First-principles data

[r²SCAN+rVV10] Rb₃Sn₂I₅Br₂ [I4/mmm], tin-119 Mössbauer spectra: isomer shift against CaSnO3 or SnO2 (Sn) = 3.88 mm/s, quadrupole splitting (Sn) = 0.09 mm/s, field gradient Vzz (Sn) = -1.10 ×10²¹ V/m², field gradient's asymmetry (Sn) = 0.00
[DFT (r2SCAN)] MnPt₉Sn₂ [P4/mmm], tin-119 Mössbauer spectra: isomer shift against CaSnO3 or SnO2 (Sn) = 1.42 mm/s, quadrupole splitting (Sn) = -0.07 mm/s, field gradient Vzz (Sn) = 0.84 ×10²¹ V/m², field gradient's asymmetry (Sn) = 0.00
[r²SCAN+rVV10] C₁₆H₂₂Br₆F₂N₂Sn [P-1], tin-119 Mössbauer spectra: isomer shift against CaSnO3 or SnO2 (Sn) = 1.04 mm/s, quadrupole splitting (Sn) = -0.23 mm/s, field gradient Vzz (Sn) = 2.75 ×10²¹ V/m², field gradient's asymmetry (Sn) = 0.23
[DFT (r2SCAN)] YZn₂Sn [P4/mmm], tin-119 Mössbauer spectra: isomer shift against CaSnO3 or SnO2 (Sn) = 2.01 mm/s, quadrupole splitting (Sn) = -1.65 mm/s, field gradient Vzz (Sn) = 19.9 ×10²¹ V/m², field gradient's asymmetry (Sn) = 0.00
[r²SCAN+rVV10] La₄SnPS₂ [P2/m], tin-119 Mössbauer spectra: isomer shift against CaSnO3 or SnO2 (Sn) = 2.05 mm/s, quadrupole splitting (Sn) = -0.13 mm/s, field gradient Vzz (Sn) = 1.48 ×10²¹ V/m², field gradient's asymmetry (Sn) = 0.76
[r²SCAN+rVV10] SnGeTe₃ [P-31m], tin-119 Mössbauer spectra: isomer shift against CaSnO3 or SnO2 (Sn) = 2.90 mm/s, quadrupole splitting (Sn) = -0.09 mm/s, field gradient Vzz (Sn) = 1.03 ×10²¹ V/m², field gradient's asymmetry (Sn) = 0.00
[DFT (r2SCAN)] SrRuSn₄ [I4/mcm], tin-119 Mössbauer spectra: isomer shift against CaSnO3 or SnO2 (Sn) = 2.21 mm/s, quadrupole splitting (Sn) = -1.28 mm/s, field gradient Vzz (Sn) = 14.8 ×10²¹ V/m², field gradient's asymmetry (Sn) = 0.48
[DFT (r2SCAN)] Sc2Mn2Sn2C [C2/m], 119Sn Mössbauer spectrum: isomer shift against CaSnO3 or SnO2 (Sn) = 2.01 mm/s, quadrupole splitting (Sn) = 1.36 mm/s, field gradient Vzz (Sn) = -15.4 ×10²¹ V/m², field gradient's asymmetry (Sn) = 0.64
[DFT (r2SCAN)] BaPdAuGaSn [P4/nmm], tin-119 Mössbauer spectra: isomer shift against CaSnO3 or SnO2 (Sn) = 1.93 mm/s, quadrupole splitting (Sn) = -0.48 mm/s, field gradient Vzz (Sn) = 5.73 ×10²¹ V/m², field gradient's asymmetry (Sn) = 0.00
[r²SCAN+rVV10] NaBiSn₂Br₈ [P2/m], tin-119 Mössbauer spectra: isomer shift against CaSnO3 or SnO2 (Sn) = 4.16 mm/s, quadrupole splitting (Sn) = 0.29 mm/s, field gradient Vzz (Sn) = -3.21 ×10²¹ V/m², field gradient's asymmetry (Sn) = 0.67
[DFT (r2SCAN)] La₁₂In₃Sn [P4/mmm], tin-119 Mössbauer spectra: isomer shift against CaSnO3 or SnO2 (Sn) = 1.78 mm/s, quadrupole splitting (Sn) = -0.01 mm/s, field gradient Vzz (Sn) = 0.067 ×10²¹ V/m², field gradient's asymmetry (Sn) = 0.00
[DFT (r2SCAN)] BaGa₂Sn₂ [I4/mmm], tin-119 Mössbauer spectra: isomer shift against CaSnO3 or SnO2 (Sn) = 2.41 mm/s, quadrupole splitting (Sn) = 1.44 mm/s, field gradient Vzz (Sn) = -17.3 ×10²¹ V/m², field gradient's asymmetry (Sn) = 0.00
[DFT (r2SCAN)] L21 TmPd₂Sn, tin-119 Mössbauer spectra: isomer shift against CaSnO3 or SnO2 (Sn) = 1.51 mm/s, quadrupole splitting (Sn) = 0.00 mm/s
[DFT (r2SCAN)] La₂Au₄SnSb [P-3m1], tin-119 Mössbauer spectra: isomer shift against CaSnO3 or SnO2 (Sn) = 1.90 mm/s, quadrupole splitting (Sn) = 0.81 mm/s, field gradient Vzz (Sn) = -9.72 ×10²¹ V/m², field gradient's asymmetry (Sn) = 0.00
[r²SCAN+rVV10] SrSnTe₂ [P4/mmm], tin-119 Mössbauer spectra: isomer shift against CaSnO3 or SnO2 (Sn) = 3.61 mm/s, quadrupole splitting (Sn) = -0.09 mm/s, field gradient Vzz (Sn) = 1.12 ×10²¹ V/m², field gradient's asymmetry (Sn) = 0.00
[DFT (r2SCAN)] Au₂Al₂Sn [I4/mmm], tin-119 Mössbauer spectra: isomer shift against CaSnO3 or SnO2 (Sn) = 2.85 mm/s
[DFT (r2SCAN)] LaTaSn [P4/nmm], tin-119 Mössbauer spectra: isomer shift against CaSnO3 or SnO2 (Sn) = 1.73 mm/s, quadrupole splitting (Sn) = 0.07 mm/s, field gradient Vzz (Sn) = -0.83 ×10²¹ V/m², field gradient's asymmetry (Sn) = 0.00
[r²SCAN+rVV10] Cs₃Sn₂I₉ [P-3m1], tin-119 Mössbauer spectra: isomer shift against CaSnO3 or SnO2 (Sn) = 2.53 mm/s, quadrupole splitting (Sn) = 0.16 mm/s, field gradient Vzz (Sn) = -1.92 ×10²¹ V/m², field gradient's asymmetry (Sn) = 0.00
[DFT (r2SCAN)] BaYSn [P4/nmm], 119Sn Mössbauer spectrum: isomer shift against CaSnO3 or SnO2 (Sn) = 1.79 mm/s, quadrupole splitting (Sn) = -0.26 mm/s, field gradient Vzz (Sn) = 3.16 ×10²¹ V/m², field gradient's asymmetry (Sn) = 0.00
[DFT (r2SCAN)] V₄GaSn [P4/mmm], tin-119 Mössbauer spectra: isomer shift against CaSnO3 or SnO2 (Sn) = 1.60 mm/s, quadrupole splitting (Sn) = 1.00 mm/s, field gradient Vzz (Sn) = -12.1 ×10²¹ V/m², field gradient's asymmetry (Sn) = 0.00
[DFT (r2SCAN)] ScCo₄Sn₂Ge₄ [I-42m], tin-119 Mössbauer spectra: isomer shift against CaSnO3 or SnO2 (Sn) = 1.83 mm/s, quadrupole splitting (Sn) = -2.31 mm/s, field gradient Vzz (Sn) = 27.6 ×10²¹ V/m², field gradient's asymmetry (Sn) = 0.28
[DFT (r2SCAN)] LaHfSn [P4/nmm], 119Sn Mössbauer spectrum: isomer shift against CaSnO3 or SnO2 (Sn) = 1.74 mm/s, field gradient's asymmetry (Sn) = 0.00
[DFT (r2SCAN)] TiNi₉Sn₂ [P4/mmm], tin-119 Mössbauer spectra: isomer shift against CaSnO3 or SnO2 (Sn) = 1.39 mm/s, quadrupole splitting (Sn) = -0.09 mm/s, field gradient Vzz (Sn) = 1.04 ×10²¹ V/m², field gradient's asymmetry (Sn) = 0.00
[DFT (r2SCAN)] Ba₃Sr₂Al₅Sn [P-6m2], tin-119 Mössbauer spectra: isomer shift against CaSnO3 or SnO2 (Sn) = 2.03 mm/s, quadrupole splitting (Sn) = 0.01 mm/s, field gradient Vzz (Sn) = -0.175 ×10²¹ V/m², field gradient's asymmetry (Sn) = 0.00
[DFT (r2SCAN)] RbCr₂SnO₈ [C2/m], tin-119 Mössbauer spectra: isomer shift against CaSnO3 or SnO2 (Sn) = 0.14 mm/s, quadrupole splitting (Sn) = -0.13 mm/s, field gradient Vzz (Sn) = 1.40 ×10²¹ V/m², field gradient's asymmetry (Sn) = 0.90
[DFT (r2SCAN)] Zr₅Sn₃Si [P6₃/mcm], tin-119 Mössbauer spectra: isomer shift against CaSnO3 or SnO2 (Sn) = 1.71 mm/s, quadrupole splitting (Sn) = 1.02 mm/s, field gradient Vzz (Sn) = -11.6 ×10²¹ V/m², field gradient's asymmetry (Sn) = 0.65
[r²SCAN+rVV10] SnCl₄·2H₂O [Pbcn], tin-119 Mössbauer spectra: isomer shift against CaSnO3 or SnO2 (Sn) = 0.51 mm/s, quadrupole splitting (Sn) = 1.14 mm/s, field gradient Vzz (Sn) = -13.7 ×10²¹ V/m², field gradient's asymmetry (Sn) = 0.14
[r²SCAN+rVV10] Ba2SnAs2 [P21/c], 119Sn Mössbauer spectrum: isomer shift against CaSnO3 or SnO2 (Sn) = 2.17 mm/s, quadrupole splitting (Sn) = -1.74 mm/s, field gradient Vzz (Sn) = 19.8 ×10²¹ V/m², field gradient's asymmetry (Sn) = 0.59
[r²SCAN+rVV10] NiZrSnS₃ [Cmcm], tin-119 Mössbauer spectra: isomer shift against CaSnO3 or SnO2 (Sn) = 3.55 mm/s, quadrupole splitting (Sn) = 1.76 mm/s, field gradient Vzz (Sn) = -18.9 ×10²¹ V/m², field gradient's asymmetry (Sn) = 0.88
[r²SCAN+rVV10] La₂ZnSnBi₃ [P-4m2], tin-119 Mössbauer spectra: isomer shift against CaSnO3 or SnO2 (Sn) = 2.41 mm/s, quadrupole splitting (Sn) = 2.49 mm/s, field gradient Vzz (Sn) = -30.0 ×10²¹ V/m², field gradient's asymmetry (Sn) = 0.00
[DFT (r2SCAN)] Mg₄AuSn [Pnma], tin-119 Mössbauer spectra: isomer shift against CaSnO3 or SnO2 (Sn) = 2.15 mm/s, quadrupole splitting (Sn) = -1.68 mm/s, field gradient Vzz (Sn) = 19.7 ×10²¹ V/m², field gradient's asymmetry (Sn) = 0.40
[r²SCAN+rVV10] CuScSnTe₃ [C2/m], tin-119 Mössbauer spectra: isomer shift against CaSnO3 or SnO2 (Sn) = 3.64 mm/s, quadrupole splitting (Sn) = -0.63 mm/s, field gradient Vzz (Sn) = 7.30 ×10²¹ V/m², field gradient's asymmetry (Sn) = 0.51